DFT results

When Ga3AlP2As2 (Fmm2) (+1.5% biaxial strain in the (100) plane) is calculated with HSE, the length of lattice vector a is 7.815 angstrom, the b-axis length is 7.990 angstrom, the lattice parameter c is 11.31 angstrom, the theoretical density is 4.214 g/cm3, the avg. NN distance rNN is 2.411 angstrom and the shortest P nearest-neighbour distance is 2.394 angstrom. When orthorhombic Au2 Br3 Cs1 (No. 63) is calculated with GGA-PBEsol, the lowest optical phonon frequency at Γ (imaginary shown as negative) is -41.89 cm-1, the average electronic part of the relative permittivity is 4.861 and the orientationally averaged refractive index in the long-wavelength limit is 2.205. We ran PBEsol+SOC on Ga3Al3P4Sb2 (P3m1) and found that its incompressibility is 69 GPa. When tetragonal Ir2 Ti2 Y1 (No. 139) is calculated with HSE, the formation energy is -0.94 eV per atom. We ran PET-OMat-S (machine-learned potential) on Hf3PdCoPtAl3 (P-6) (remark: without LO-TO splitting) and found that its ω_max(Γ) is 333 cm-1. We ran HSE on tetragonal F5 K2 Na1 O1 Sn1 (No. 107) and found that its computed band gap is 4.65 eV. When tetragonal Ni1 V1 (No. 129) is calculated with HSE, the average DOS within approximately ±0.2 eV of the Fermi level is 0.413 states/eV per atom and the Fermi velocity averaged over the Fermi surface is 5.355 10⁵ m/s. When triclinic C7H6FN3O4S2 (No. 1) (+2.4% (001) biaxial strain) is calculated with PET-OMAD-S+D3(BJ) (machine-learned potential), the V/N is 11.2 Å^3/atom. We ran r²SCAN on tetragonal Au1 In2 Ti3 (No. 123) (-3% (001) biaxial strain) and found that its out-of-plane strain ε⊥ for the (001) orientation is 3.472 %. We ran r²SCAN on Ti3VB4 (Cm) (+1.5% uniaxial strain along [100]) and found that its average DOS within approximately ±0.2 eV of the Fermi level is 0.447 states/eV per atom, its strain energy is 2.718 meV/atom and its applied uniaxial stress (σ > 0 for tension) is 5.943 GPa. We ran PBEsol+DMFT on V2Pt2Se5Te3 (P3m1) (on the lattice of Ta2Pt2Se5Te3) and found that its maximum PM-phase persistent d-shell moment is 1.597 μB, its maximum instantaneous local moment of a d shell is 2.229 μB and its quasiparticle mass renormalization is 2.427. We ran r²SCAN on PtCu3Al (Imm2) (+1.12% shear strain between [001] and [100]) and found that its avg. NN distance rNN is 2.522 angstrom, its shortest Al nearest-neighbour distance is 2.562 angstrom and its largest Al–ligand distance in the first coordination shell is 2.875 angstrom.